Calculated properties

1. low-density amorphous InGaZnO4 (5.24 g/cm³), O atom (bonded to 3 In; 3.27 Å from the defect) at an O vacancy holding one H (charge -1; as H on metal; the missing O was bonded to 1 In, 1 Ga and 1 Zn; nearest metals Zn at 1.5 Å, Ga at 1.9 Å, In at 2.2 Å, Zn at 2.7 Å and In at 3.1 Å): LAK on r2SCAN geometries (remark: such values missed their lab check; a learned potential made the glass; metals trap two of the electrons, and in HSE06 such forms are almost never as stable as charge +1) C_Q(¹⁷O) 4.05 MHz